Calculated properties

NiNb2O6 (nickel(II) niobate) (#60) | r2SCAN | cohesive energy per atom 6.37 eV per atom
L21 Pd2ZrIn | r²SCAN+rVV10 | cohesive energy per atom 5.14 eV per atom
orthorhombic disilver sulfate, at the r2SCAN geometry | RPA | cohesive energy per atom 3.54 eV per atom
Tl2CeP2S7 (#14) | r²SCAN+rVV10 | cohesive energy per atom 4.04 eV per atom
YbAl2 (Fd-3m) | r2SCAN | cohesive energy per atom 3.58 eV per atom
orthorhombic stannous selenide (#62) | r²SCAN+rVV10 | cohesive energy per atom 3.56 eV per atom; vs measured: cohesive energy = 3.21 eV per atom (heats of formation)
NiSO4 (nickelous sulfate) (#63) | r2SCAN | cohesive energy per atom 4.57 eV per atom
rock-salt europium sulphide | r²SCAN+rVV10 | cohesive energy per atom 5.23 eV per atom; vs measured: cohesive energy = 204.8 kcal/mol (298 K)
Be2C (Fm-3m), on the r2SCAN structure | diffusion Monte Carlo | cohesive energy per atom 5.06 eV per atom; vs measured: cohesive energy = 5.12 eV per atom (cubic, atomization energy from thermochemical data at 298 K)
green phase Y-211 | r2SCAN | cohesive energy per atom 6.14 eV per atom
Ru2Ge3 (#116) | r2SCAN | cohesive energy per atom 5.16 eV per atom
CuHg(SeO3)2 (#14) | r2SCAN | cohesive energy per atom 3.39 eV per atom
cubic BaF2 (Fm-3m) | r2SCAN | cohesive energy per atom 5.43 eV per atom; vs measured: cohesive energy = 5.29 eV per atom (fluorite)
B1 zirconium(III) nitride, at the r2SCAN geometry | RPA | cohesive energy per atom 7.20 eV per atom; vs measured: cohesive energy = 7.52 eV per atom (NaCl type)
Na2Te (Fm-3m) | r2SCAN | cohesive energy per atom 2.60 eV per atom; vs measured: cohesive energy = 2.52 eV per atom (heats of formation)
NbF5 (niobium(V) fluoride) (#12) | r2SCAN | cohesive energy per atom 5.12 eV per atom